Simulation summary

| crystal | space group | case | theory | result |
|---|---|---|---|---|
| monoclinic ZrWSn<sub>2</sub>S<sub>8</sub> | C2/m | - | DFT-LDA | enthalpy of formation -0.78 eV atom⁻¹ |
| monoclinic SnMgO<sub>2</sub> | P2<sub>1</sub>/m | biaxial ε<sub>∥</sub> = -0.5%, (001) plane | GGA-PBEsol | electron band mass 0.63 mₑ |